DFT results

AgMg6Pd10 [P-31m, no. 162]; r2SCAN meta-GGA; interband ε2 (3 eV): 9.0; interband ε2 (5 eV): 4.3